[DFT-r2SCAN] low-density a-InGaZnO4 (ρ = 5.53 g/cm³), O atom (bonded to 2 In and 1 Zn; to 3 In without the defect; 1.62 Å from the defect) at an O vacancy (charge +2; the missing O was bonded to 1 In, 1 Ga and 1 Zn; nearest metals Zn at 2.4 Å, In at 2.5 Å, Ga at 2.7 Å, Zn at 3.0 Å and In at 3.2 Å) (remark: not checked against measurements; a learned potential made the glass; without the cell's charged background, about 0.2 eV higher per unit of positive charge; with the core hole its sign may differ): O 1s BE shift (initial state only) vs. mean O BE of the defect-free film = 0.10 eV, initial-state O 1s core-level binding energy shift relative to the same atom in the defect-free structure = 0.17 eV
[DFT-r2SCAN] amorphous InGaZnO_x (In/Ga/Zn molar ratio 3/1/1), O atom (bonded to 3 In and 1 Ga; 2.59 Å from the defect) at an O vacancy holding one H (charge -1; as H on metal; the missing O was bonded to 3 In and 1 Ga; nearest metals Ga at 1.4 Å, In at 2.0 Å, In at 2.5 Å, In at 3.6 Å and Ga at 3.9 Å) (remark: not checked against measurements; a learned potential made the glass; metals trap two of the electrons, and in HSE06 such forms are almost never as stable as charge +1; without the cell's charged background, about 0.2 eV higher per unit of positive charge; with the core hole its sign may differ): O 1s BE shift (initial state only) vs. mean O BE of the defect-free film = 0.78 eV, initial-state O 1s core-level binding energy shift relative to the same atom in the defect-free structure = -0.01 eV
[DFT-r2SCAN] amorphous InGaZnO_x (In/Ga/Zn molar ratio 1/1/4), O atom (bonded to 3 In and 1 Zn; 2.84 Å from the defect) at an O vacancy (charge +2; the missing O was bonded to 1 In, 1 Ga and 2 Zn; nearest metals Zn at 1.7 Å, Zn at 2.1 Å, Ga at 2.3 Å, In at 2.7 Å and Zn at 3.1 Å) (remark: not checked against measurements; a learned potential made the glass; without the cell's charged background, about 0.2 eV higher per unit of positive charge; with the core hole its sign may differ): O 1s BE shift (initial state only) vs. mean O BE of the defect-free film = -0.04 eV, initial-state O 1s core-level binding energy shift relative to the same atom in the defect-free structure = 0.17 eV